DFT results

According to r2SCAN with independent particles and HSE06's gap, where absorption reaches 1 per μm, orthorhombic perovskite calcium titanium oxide has a photon energy at which the absorption coefficient reaches 1 μm⁻¹ of 3.99 eV.

According to r2SCAN+rVV10 with independent particles and r2SCAN+rVV10's gap, where absorption reaches 1 per μm, t-zirconium dioxide (gap: own, wavelength: 589, thickness: 500) (remark: by direct transitions alone, 0.11 eV above the indirect gap) has a photon energy at which the absorption coefficient reaches 1 μm⁻¹ of 4.71 eV.

According to r2SCAN with independent particles and HSE06's gap, where absorption reaches 1 per μm, perovskite cadmium titanium oxide [#62] (gap: HSE06, wavelength: 589, thickness: 500) has a photon energy at which the absorption coefficient reaches 1 μm⁻¹ of 3.98 eV.

According to r2SCAN with independent particles and HSE06's gap, where absorption reaches 1 per μm, wurtzite-derived Zn2PN3 (gap: HSE06, wavelength: 589, thickness: 500) (remark: by direct transitions alone, 0.88 eV above the indirect gap) has a photon energy at which the absorption coefficient reaches 1 μm⁻¹ of 5.05 eV.

At the r2SCAN with independent particles and HSE06's gap, where absorption reaches 1 per μm level, SrTi2O5 (strontium titanium oxide) [#63] (gap: HSE06, wavelength: 589, thickness: 500) shows a photon energy at which the absorption coefficient reaches 1 μm⁻¹ of 4.00 eV.

According to r2SCAN+U with independent particles and r2SCAN+U's gap, where absorption reaches 1 per μm, Sc3VO6 (scandium vanadium oxide) [#206] (gap: own, wavelength: 589, thickness: 50) has a photon energy at which the absorption coefficient reaches 1 μm⁻¹ of 1.82 eV.

At the r2SCAN with independent particles and HSE06's gap, where absorption reaches 1 per μm level, ruarsite (RuAsS) (remark: by direct transitions alone, 0.45 eV above the indirect gap) shows a photon energy at which the absorption coefficient reaches 1 μm⁻¹ of 2.08 eV.

According to r2SCAN with independent particles and r2SCANh's gap, where absorption reaches 1 per μm, stannite Cu2ZnSiTe4 (gap: own, wavelength: 589, thickness: 500) (remark: by direct transitions alone, 0.18 eV above the indirect gap) has a photon energy at which the absorption coefficient reaches 1 μm⁻¹ of 1.24 eV.

At the r2SCAN with independent particles and HSE06's gap, where absorption reaches 1 per μm level, Ga2SiTe [#122] (gap: HSE06, wavelength: 2000, thickness: 500) (remark: by direct transitions alone, 0.31 eV above the indirect gap) shows a photon energy at which the absorption coefficient reaches 1 μm⁻¹ of 1.75 eV.

According to r2SCAN+U with independent particles and r2SCAN+U's gap, where absorption reaches 1 per μm, Ca2TiWO6 (calcium titanium tungsten oxide) [#14] (remark: by direct transitions alone, 0.52 eV above the indirect gap) has a photon energy at which the absorption coefficient reaches 1 μm⁻¹ of 1.43 eV.

According to r2SCAN+U with independent particles and HSE06's gap, where absorption reaches 1 per μm, TiV2O4 (titanium vanadium oxide) [#227] (gap: HSE06, wavelength: 589, thickness: 50) (remark: by direct transitions alone, 0.11 eV above the indirect gap) has a photon energy at which the absorption coefficient reaches 1 μm⁻¹ of 2.18 eV.

At the r2SCAN+U with independent particles and r2SCAN+U's gap, where absorption reaches 1 per μm level, Cs2NiO2 (cesium nickel oxide) [#139] (remark: by direct transitions alone, 0.03 eV above the indirect gap) shows a photon energy at which the absorption coefficient reaches 1 μm⁻¹ of 2.82 eV.

At the an independent-particle absorption spectrum (r2SCAN+rVV10, shifted to G0W0's gap) level, Sb3AsTe6 [#11] (remark: by direct transitions alone, 0.18 eV above the indirect gap) shows a photon energy at which the absorption coefficient reaches 1 μm⁻¹ of 0.51 eV.

At the r2SCAN with independent particles and HSE06's gap, where absorption reaches 1 per μm level, Al2Mo3O12 [Pbcn] (remark: by direct transitions alone, 0.10 eV above the indirect gap) shows a photon energy at which the absorption coefficient reaches 1 μm⁻¹ of 5.39 eV.

At the r2SCAN+rVV10 with independent particles and HSE06's gap, where absorption reaches 1 per μm level, Ca3Al2O6 [I4/mmm] (remark: by direct transitions alone, 1.17 eV above the indirect gap) shows a photon energy at which the absorption coefficient reaches 1 μm⁻¹ of 5.43 eV.

According to r2SCAN with independent particles and HSE06's gap, where absorption reaches 1 per μm, rocksalt zinc sulphide (gap: HSE06, wavelength: 633, thickness: 500) (remark: by direct transitions alone, 2.72 eV above the indirect gap) has a photon energy at which the absorption coefficient reaches 1 μm⁻¹ of 3.45 eV.

According to an independent-particle absorption spectrum (r2SCAN, shifted to HSE06's gap), Sr3TiO5 [I4/mcm] (remark: 0.31 eV above the gap) has a photon energy at which the absorption coefficient reaches 1 μm⁻¹ of 4.91 eV.

At the an independent-particle absorption spectrum (r2SCAN, shifted to G0W0's gap) level, Zn3Te2Se [Cc] shows a photon energy at which the absorption coefficient reaches 1 μm⁻¹ of 2.54 eV, an IPA birefringence Δn(0) in the static limit of 0.002, a spread of the absorption onset energy E_onset between polarisations of 0.07 eV, a static refractive index in the independent-particle approximation of 2.60, an ε∞ (IPA) of 6.77 and a computed absorption onset offset E_onset − Eg of 0.06 eV.

At the r2SCAN with independent particles and HSE06's gap, where absorption reaches 1 per μm level, Ba2Bi2O2Te3 [#12] (gap: HSE06, wavelength: 1550, thickness: 500) (remark: by direct transitions alone, 0.18 eV above the indirect gap) shows a photon energy at which the absorption coefficient reaches 1 μm⁻¹ of 1.86 eV.

At the r2SCAN with independent particles and G0W0's gap, where absorption reaches 1 per μm level, AgSbSiO5 [#52] (gap: G0W0, wavelength: 589, thickness: 500) (remark: 0.93 eV above the gap) shows a photon energy at which the absorption coefficient reaches 1 μm⁻¹ of 5.61 eV.

At the r2SCAN+U with independent particles and r2SCAN+U's gap, where absorption reaches 1 per μm level, spinel Mn ferrite (remark: 0.62 eV above the gap) shows a photon energy at which the absorption coefficient reaches 1 μm⁻¹ of 1.65 eV.

At the r2SCAN with independent particles and HSE06's gap, where absorption reaches 1 per μm level, InAlO3 (indium aluminum oxide) [#194] (remark: by direct transitions alone, 0.34 eV above the indirect gap) shows a photon energy at which the absorption coefficient reaches 1 μm⁻¹ of 4.45 eV.

At the an independent-particle absorption spectrum (r2SCAN+rVV10, shifted to HSE06's gap) level, Ca3CdO4 (calcium cadmium oxide) [#65] (remark: by direct transitions alone, 0.33 eV above the indirect gap) shows a photon energy at which the absorption coefficient reaches 1 μm⁻¹ of 4.59 eV.

At the r2SCAN+U with independent particles and HSE06's gap, where absorption reaches 1 per μm level, 3R-cuprous ferrite (gap: HSE06, wavelength: 589, thickness: 100) (remark: by direct transitions alone, 0.19 eV above the indirect gap) shows a photon energy at which the absorption coefficient reaches 1 μm⁻¹ of 1.96 eV.